## polar Pca2₁ Hf0.5Zr0.5O2 with cation-site fractions of 6.25% La and 6.25% Ta, zero stress, one Hf14Zr14La2Ta2O64 SQS supercell, coherent switching path through the t-phase
DFT-LDA results
remark: not checked against measurements
energy barrier to polarisation reversal, ΔE_b: 36.5 meV per formula unit
energy of the switched state relative to the initial state, with the dopant sites unchanged: -6.7 meV per formula unit
spontaneous polarization P_s (half the switched charge along c): 54.1 μC/cm²

## Al(C2H5)3Br(ads) + TiBr3(ads) → Al(C2H5)2Br(ads) + Ti(C2H5)Br3(ads) on Al-terminated γ-TiAl(110)
r2SCAN+rVV10//rev-vdW-DF2 results
remark: the same calculation in rev-vdW-DF2 missed its lab check; the energy of spin polarization is rev-vdW-DF2's; the slab's lower magnetic state isn't used
E_TS − E_IS, with the reactants adsorbed separately as the initial state: 0.26 eV

## the gas-phase dissociative ionization e⁻ + RuI2(CO) → RuI2 + CO⁺ + 2 e⁻
r2SCAN-D4//ωB97X-D3(BJ) results
remark: not checked against measurements
thermochemical onset at 0 K: 15.80 eV

## (CH3)3CNH2 surface species on an MoSi2(112) slab (tetragonal, Si-terminated)
r2SCAN+rVV10//rev-vdW-DF2 results
remark: the same calculation in rev-vdW-DF2 missed its lab check on binding energies
Gibbs free energy change on adsorption (harmonic) at 200 °C and 10 Pa: -0.17 eV
Gibbs free energy change on adsorption (harmonic) at 300 °C and 10 Pa: 0.09 eV
Gibbs free energy change on adsorption (harmonic) at 400 °C and 10 Pa: 0.35 eV

## hexagonal indium mononitride, Ge dopant on an In site (Ge_In), chemical potentials referenced to the elemental phases
rev-vdW-DF2 with HSE06 band edges results
remark: an unsure finite-size correction; not checked against measurements
formation energy for E_F in the middle of the band gap: -1.65 eV
most stable charge state with the Fermi level at midgap: 1 e

## zinc-blende SiGe in F-43m, vacancy of Ge, an ordered alloy, charge -3, spin 1/2, about C2v symmetry, nucleus: Si with 3 Ge at 2.44 to 2.46 Å, 3.1 Å from the atom with the most spin, mean of 2 alike
HSE06 hybrid DFT results
remark: a lower, rearranged state exists; the state is in doubt; rough, as it's sensitive to the k-mesh; the isotropic part lacks core polarization
²⁹Si isotropic hyperfine coupling constant: 26.5 MHz
²⁹Si anisotropic hyperfine parameter b (with A∥ = a + 2b): 0.23 MHz

## clean As-terminated Si(001)-(2×1), neutral C atom on Si's site, lateral cell area of 2.36 nm²
r2SCAN+rVV10 results
remark: this method missed its lab check
segregation energy from the ninth to the second atomic layer, negative if favourable: 0.67 eV
segregation energy from the ninth to the third atomic layer (between the dimer rows), negative if favourable: 0.64 eV
E(layer 3, under a dimer row) − E(layer 9): -0.91 eV
ΔE_seg (L9 → L4, trough site between dimer rows), <0 favourable: 0.39 eV
fourth-layer segregation energy under a dimer row, referenced to the ninth layer, negative if favourable: -0.54 eV
segregation energy from the ninth to the sixth atomic layer, negative if favourable: -0.03 eV

## gas-phase dissociative electron attachment e⁻ + GaMe2(NH2) → GaMe(NH2)⁻ + CH3
CCSD(T)//ωB97X-D3(BJ) results
remark: not checked against measurements
thermochemical onset at 0 K: 2.10 eV